First-principles data

r2SCAN meta-GGA predicts that monoclinic Rb₄HCl₂Br (No. 10) has an enthalpy of formation of -1.68 eV per atom.

HISS predicts that Ge8SnSi (Cm) has a calculated energy band gap of 0.78 eV.

r2SCAN meta-GGA gives trigonal Ti₃Mo₂Si₃C₈ (No. 156) a lowest zone-centre optic mode frequency (negative when imaginary) of 35.62 cm-1.

r2SCAN meta-GGA gives tetragonal Ti₃VCN₃ (No. 99) an atomic volume of 9.4 Å^3/atom.